DFT (r2SCAN) gives the (110) surface of Ti5N4 (P-1) a γ_surf of 2.1 J/m^2.
r2SCAN+rVV10 gives the (001) facet of lithium barium zirconium silicide Li3Ba4ZrSi4 (#111) a γ_surf of 0.4 J/m^2.